{"formula": "Ir₂NbAl", "sg": "No. 123", "xc": "DFT (r2SCAN)", "shear modulus [GPa]": 142, "modulus of elasticity in tension [GPa]": 362}
{"formula": "MgRh₇", "sg": "No. 225", "xc": "DFT (r2SCAN)", "shear modulus [GPa]": 131, "modulus of elasticity in tension [GPa]": 333}
{"formula": "Fe₄Si(100) surface", "sg": "No. 87", "xc": "DFT (r2SCAN)", "surface energy per unit area [J m⁻²]": 2.2}
{"formula": "HfNbO4", "sg": "I41md", "case": "interstitial N", "xc": "DFT (r2SCAN)", "binding energy of a single interstitial N atom [eV]": -0.57, "excess volume of the cell with one added N atom over the pristine cell [Å3]": -10.8, "change in total magnetization of the cell upon insertion of one N atom [μB]": 1}
{"formula": "chalcopyrite CuAlSe2", "sg": "I-42d", "xc": "HSE06+D3", "calculated band-gap energy [eV]": 2.5, "experiment": "band gap = 2.7 eV (chalcopyrite, direct)"}
{"formula": "Sc₂Zr₃Ge₄(100) surface", "sg": "No. 14", "xc": "DFT (PBEsol)", "vacuum work function [eV]": 4.8}
{"formula": "Ca₃Ag₃Ga₈(123) surface", "sg": "No. 71", "xc": "DFT (r2SCAN)", "vacuum work function [eV]": 3.9}
{"formula": "Sm2Pd5Cu5", "sg": "Cmmm", "case": "(021) surface", "xc": "DFT (r2SCAN)", "surface energy per unit area [J m⁻²]": 1.5}
{"formula": "Y₃₁TiAg₃₂", "sg": "No. 229", "xc": "DFT (LDA)", "crystallographic density D_x [g/cc]": 7.39, "formation energy with respect to competing phases [meV atom⁻¹]": 16, "electronic DOS g(E_F) [per eV per atom]": 0.63}
{"formula": "AlTaO₄(011) surface", "sg": "No. 13", "xc": "DFT (r2SCAN)", "surface energy per unit area [J m⁻²]": 1.3}
{"formula": "LaCu₂O₄", "sg": "No. 15", "xc": "hybrid DFT (HSE06)", "mean atomic volume [Å^3/atom]": 12}
{"formula": "Be2TeSe", "sg": "I-42d", "case": "(102) surface", "xc": "r²SCAN+rVV10", "surface energy per unit area [J m⁻²]": 0.6}
{"formula": "In₃VO₆", "sg": "No. 148", "xc": "r²SCAN+U", "crystallographic density D_x [g/cc]": 6.58, "formation energy with respect to competing phases [meV atom⁻¹]": 31}
{"formula": "RhSi2O(PO4)3", "sg": "P321", "case": "(11-22) surface", "xc": "DFT (r2SCAN)", "remark": "may be polar", "surface energy per unit area [J m⁻²]": 1.6}
{"formula": "Hf₂RuAl₃", "sg": "No. 194", "xc": "DFT (r2SCAN)", "crystallographic density D_x [g/cc]": 8.94, "formation energy with respect to competing phases [meV atom⁻¹]": -21, "cohesion energy [eV atom⁻¹]": 5.62, "electronic DOS g(E_F) [per eV per atom]": 0.58}
{"formula": "YIn(BO₃)₂", "sg": "No. 148", "xc": "G0W0@r²SCAN", "calculated E_g^QP (G₀W₀) [eV]": 6.83}
{"formula": "Ti₃GaC₂", "sg": "No. 194", "xc": "DFT (r2SCAN)", "crystallographic density D_x [g/cc]": 5.26, "formation energy with respect to competing phases [meV atom⁻¹]": -9, "cohesion energy [eV atom⁻¹]": 6.27, "electronic DOS g(E_F) [per eV per atom]": 0.28}
{"formula": "Ta₂Ni₃Ru₃", "sg": "No. 47", "xc": "DFT (r2SCAN)", "shear modulus [GPa]": 129, "modulus of elasticity in tension [GPa]": 332}
{"formula": "pyroxene-type BiGaO₃", "xc": "DFT (r2SCAN)", "crystallographic density D_x [g/cc]": 7.80, "formation energy with respect to competing phases [meV atom⁻¹]": 16, "cohesion energy [eV atom⁻¹]": 4.41}
{"formula": "PdPtBi2", "sg": "P-3m1", "xc": "DFT (r2SCAN)", "crystallographic density D_x [g/cc]": 13.08, "formation energy with respect to competing phases [meV atom⁻¹]": -6, "cohesion energy [eV atom⁻¹]": 3.88, "electronic DOS g(E_F) [per eV per atom]": 0.50}
{"formula": "CdMnCr₄S₈", "sg": "No. 216", "xc": "DFT (r2SCAN)", "K_0 [GPa]": 88}
{"formula": "In₇AlAs₈", "sg": "No. 216", "xc": "r²SCAN+rVV10", "calculated band-gap energy [eV]": 0.4}
{"formula": "BaS3", "sg": "P-421m", "case": "(101) surface", "xc": "band alignment in G0W0 (on r²SCAN's bands)", "remark": "about 1.3 eV more on a face of like energy", "G₀W₀ ionisation potential (IP) [eV]": 5.66, "G0W0 electron affinity of the most stable surface [eV]": 2.63}
{"formula": "β-Al₂Te₃", "case": "vacant aluminum site", "xc": "the study of a defect in DD-RSH-CAM (with r²SCAN+rVV10's lattice and size correction)", "acceptor charge transition level (CTL) of the defect above E_V in DD-RSH-CAM [eV]": 0.62, "depth of the deepest CTL from the closest band edge (DD-RSH-CAM functional) [eV]": 1.38}
{"formula": "K₂TaNiSe₄", "sg": "No. 15", "xc": "r²SCAN+rVV10", "remark": "the magnetic order is undecided", "largest atom-resolved magnetic moment [μB]": 0.85, "magnetisation μ_0M [T]": 0.05, "E(lowest non-FM order) − E(FM) [meV per magnetic atom]": 0.0}
{"formula": "chalcopyrite BeSnP₂", "xc": "hybrid DFT (HSE06)", "calculated band-gap energy [eV]": 1.6}
{"formula": "C15 LaIr₂", "xc": "DFT (r2SCAN)", "K_0 [GPa]": 187}
{"formula": "TiBi₂", "sg": "No. 140", "xc": "DFT (r2SCAN)", "formation energy per atom [eV atom⁻¹]": -0.2}
{"formula": "BiThTe(110) surface", "sg": "No. 129", "xc": "DFT (r2SCAN)", "vacuum work function [eV]": 3.5}
{"formula": "Sr17Cu18ZnP18", "sg": "C2", "xc": "hybrid DFT (HSE06)", "mean atomic volume [Å^3/atom]": 21}
{"formula": "Sr₂₄Ca₇ZnO₃₂", "sg": "No. 160", "xc": "PBE0", "crystallographic density D_x [g/cc]": 4.68, "formation energy with respect to competing phases [meV atom⁻¹]": 44}
{"formula": "Zn4Ta2O9", "sg": "P-3c1", "xc": "DFT (r2SCAN)", "⟨γ⟩_Wulff [J m⁻²]": 0.91, "percentage area of the main crystallographic form in the equilibrium habit [%]": 42, "ECS flatness": 1.108, "elongation of the equilibrium morphology": 1, "degree of sphericity of the equilibrium crystal habit": 0.90, "nanoparticle formation energy (size 5 nm) [eV atom⁻¹]": -2.217}